Simulation summary

Q: What does r²SCAN+rVV10 give for Fe2S4V (space group Cc, #9)?
A: The theoretical minimum vertical gap between the valence and conduction bands is 0.22 eV.